At the HSE level, Si on Ga's site with added H near the interface of amorphous SiO2 on β-Ga2O3(-201) (2.5 Å inside β-phase Ga2O3 from interface #1) (remark: one site in one model; its depth differs with its charge; not checked against measurements) shows a binding energy (positive if bound) relative to interstitial H 5.2 Å into the β-Ga2O3 (Fermi level at the VBM of β-Ga2O3) of 0.18 eV, a binding energy (positive if bound) relative to interstitial H 5.2 Å into the β-Ga2O3 (Fermi level at mid-gap of β-Ga2O3) of 0.18 eV and a binding energy (positive if bound) relative to interstitial H 5.2 Å into the β-Ga2O3 (Fermi level at the CBM of β-Ga2O3) of -0.12 eV.